DFT results

At the DFT-r2SCAN level, H at the W(001)/TiN(001) coincidence interface (most stable site, one solute atom per 0.80 nm², matched at 8:9 surface cells, rotated by 45°, TiN strained by -0.2% and -0.2%) (remark: an idealized interface, with no sites tried inside the TiN) shows a shortest H-W distance from the solute of 1.90 Å, a shortest H-Ti distance from the solute of 2.61 Å, a Bader charge of the H solute of -0.48 e and a Voronoi volume of the H solute of 13.8 Å³.